DFT results

According to MACE-MPA-0 (machine-learned potential), a neutral Mg-on-Zr antisite (site 2 of 2) in MgZr4InC2 [P-6m2] (32-atom cell, from the pure elements) has a defect formation enthalpy ΔHf of 1.44 eV. According to LDA, V_S⁰ (site 2 of 3) in Cd7S5Se2 [I-4m2] (vs. pure elements, 28 atoms/cell) (remark: doubtful: it includes the strain energy of another functional's geometry) has a defect formation enthalpy ΔHf of 3.09 eV. According to SevenNet-l3i5 (machine-learned potential), a neutral Al-on-Cu antisite in CuAl4 [I4/mmm] (25-atom cell, Al-rich) has a defect formation enthalpy ΔHf of 0.39 eV. At the r²SCAN level, a neutral Ba vacancy in BaCe2ZnS5 [I4/mcm] (36-atom cell, from the pure elements) shows a defect formation enthalpy ΔHf of 5.18 eV. According to PBEsol, Ti_W⁰ in TiNbWN3 [P3m1] (vs. pure elements, 24 atoms/cell) has a defect formation enthalpy ΔHf of -2.85 eV. According to PBEsol, V_N⁰ (site 3 of 4) in Hf3Si3N8 [C2] (vs. pure elements, 28 atoms/cell) has a defect formation enthalpy ΔHf of 3.33 eV. At the r²SCAN+D3(BJ) level, V_Rh⁰ in RhSi2 [Cmce] (silicon-rich, 48 atoms/cell) (remark: doubtful) shows a defect formation enthalpy ΔHf of 1.61 eV. At the r²SCAN level, V_Al⁰ (4-fold site) in ScNi2Al3 [P63/mmc] (vs. pure elements, 48 atoms/cell) shows a defect formation enthalpy ΔHf of 1.85 eV. At the PET-OMAD-S (machine-learned potential) level, V_Y⁰ (site 1 of 2) in Y8Sn5Bi [I-4] (vs. pure elements, 28 atoms/cell) shows a defect formation enthalpy ΔHf of 2.59 eV. At the HSE06 level, Co_Ir⁰ in Ti4Ir2Co [R-3m] (vs. pure elements, 28 atoms/cell) (remark: doubtful: it includes the strain energy of another functional's geometry) shows a defect formation enthalpy ΔHf of 1.88 eV. At the PBEsol level, a neutral Au interstitial in AuCu2Sn3 [P-3m1] (36-atom cell, from the pure elements) shows a defect formation enthalpy ΔHf of 0.44 eV. According to r²SCAN+D3(BJ)-ATM, V_Cu⁰ in PtCu [I41/amd] (platinum-rich, 32 atoms/cell) has a defect formation enthalpy ΔHf of 1.19 eV. At the PBEsol level, V_Te⁰ (site 3 of 6) in Mg3Cd2HgTe6 [Cm] (vs. pure elements, 36 atoms/cell) shows a defect formation enthalpy ΔHf of 1.95 eV. At the r²SCAN level, V_Nb⁰ in Ba2FeNbO6 (barium ferroniobate) [Fm-3m] (vs. pure elements, 40 atoms/cell) (remark: not the ground state; doubtful) shows a defect formation enthalpy ΔHf of 11.82 eV. According to r²SCAN+SOC, V_Ga⁰ (6-fold site) in Pt6Ga8Si [R-3] (vs. pure elements, 30 atoms/cell) (remark: doubtful: it includes the strain energy of another functional's geometry) has a defect formation enthalpy ΔHf of 0.69 eV. According to LDA, Mo_V⁰ in Mo2VO6 [P42/mnm] (vs. pure elements, 36 atoms/cell) (remark: doubtful: it includes the strain energy of another functional's geometry) has a defect formation enthalpy ΔHf of 1.65 eV. At the HSE06+D3(BJ) level, O_i⁰ in Ag2RhBr6 [P-31m] (vs. pure elements, 27 atoms/cell) (remark: doubtful: it includes the strain energy of another functional's geometry) shows a defect formation enthalpy ΔHf of 0.85 eV. At the HSE06 level, Al_Hf⁰ in HfCoAl5 [P4/mmm] (vs. pure elements, 28 atoms/cell) (remark: doubtful: it includes the strain energy of another functional's geometry) shows a defect formation enthalpy ΔHf of 2.53 eV. According to LDA, V_N⁰ in Y4N2S2Se [C2/m] (vs. pure elements, 27 atoms/cell) (remark: doubtful: it includes the strain energy of another functional's geometry) has a defect formation enthalpy ΔHf of 3.79 eV. According to SevenNet-0 (machine-learned potential), V_O⁰ (site 4 of 4) in SnGe3O8 [P2/m] (vs. pure elements, 48 atoms/cell) has a defect formation enthalpy ΔHf of 4.22 eV. According to SevenNet-l3i5 (machine-learned potential), V_La⁰ (10-fold site) in La4B2N5 [C2/m] (vs. pure elements, 33 atoms/cell) has a defect formation enthalpy ΔHf of 3.57 eV. At the r²SCAN level, V_N⁰ (site 2 of 2) in ScTi5N6 [C2/m] (vs. pure elements, 36 atoms/cell) shows a defect formation enthalpy ΔHf of 3.25 eV. At the r²SCAN+D3(BJ)-ATM level, H_i⁰ in Sc4CSb2 [I4/mmm] (vs. pure elements, 35 atoms/cell) shows a defect formation enthalpy ΔHf of 0.27 eV. At the WC level, Kr_i⁰ in RbLiTeCl6 [P312] (vs. pure elements, 27 atoms/cell) (remark: doubtful: it includes the strain energy of another functional's geometry) shows a defect formation enthalpy ΔHf of 0.51 eV.